1. phase Pi (Al3Si2O7(OH)3): r2SCAN meta-GGA VB1–VB2 splitting 0.00 eV
2. Ti4Ta2Al3C3 [#15]: r2SCAN meta-GGA Ti 3d orbital occupancy per atom 2.8, occupied Ti 3d band center relative to the Fermi level -2.34 eV, Ta 5d orbital occupancy per atom 3.9, occupied Ta 5d band center relative to the Fermi level -3.11 eV, Al 3p orbital occupancy per atom 2.3, occupied Al 3p band center relative to the Fermi level -2.79 eV